The (Hf_Al + Sc_Al) complex in AlN (charge -1, spin 1, about Cs symmetry, nucleus: Al with 4 N at 1.88 to 1.90 Å, 5.39 Å from the atom with the most spin, mean of 2 alike) was studied in HSE06, where its aluminum-27 nuclear quadrupole coupling eQV_zz/h equals 1.91 MHz, its asymmetry of the EFG tensor equals 0.19, its net spin within the atom's Voronoi cell equals 0.003 electrons, its atomic s spin population ρs (PAW sphere) equals 0.001 electrons and its net p-electron spin within the atom's projector augmented-wave sphere equals 0.001 electrons.